Q: What does DFT (r2SCAN) give for the (001) surface of V2O5 in Cmm2 (remark: may be polar)?
A: The surface energy σ is 0.37 J/m².

Q: What does DFT (r2SCAN) give for intermetallic Ta3Ru4 in No. 2 (spin polarisation off)?
A: The E_form is -0.40 eV/atom.

Task: estimate the DFT (r2SCAN) result for the (111) surface of double perovskite Cs2BiCuCl6 in Fm-3m.
Answer: ionisation energy 4.55 eV

Task: estimate the r2SCAN+rVV10 result for the (12-1) face of PrB2O4Cl in No. 4 (remark: perhaps lowered by a distortion).
Answer: surface energy σ 1.19 J/m²

Task: estimate the DFT (r2SCAN) result for Si2CNF in No. 156.
Answer: magnetic moment per atom 0.00 μB/atom

Task: estimate the r2SCAN+rVV10 result for gold phosphide (Au2P11) in No. 12 (spin polarisation off).
Answer: V/N 20.0 Å³ per atom

Q: What does r2SCANh give for bismuth titanium oxide (Bi2Ti2O7) in No. 227?
A: The V/N is 12.4 Å³ per atom.

Task: estimate the DFT (r2SCAN) result for the (211) face of lutetium chromium silicide (LuCr4Si2) in No. 58.
Answer: surface energy σ 1.80 J/m²

Q: What does DFT (r2SCAN) give for manganese silver germanide (Mn5AgGe4) in No. 25?
A: The V/N is 16.6 Å³ per atom.

Task: estimate the DFT (r2SCAN) result for the (311) face of pyrochlore Cd2Ru2O7 (remark: may be polar).
Answer: surface energy σ 1.49 J/m²

Task: estimate the r2SCAN+rVV10 result for aluminum titanium sulfide (AlTiS3) in No. 155 (spin polarisation off).
Answer: E_form -1.35 eV/atom

Measurements on SbAsS3 (amorphous) find an optical gap of 1.93 eV (film, 298 K, indirect allowed Tauc fit, as-prepared, optical transmission).
Q: What does HSE06+D3 give for SbAsS3 in Pnma?
A: The calculated bandgap is 1.27 eV.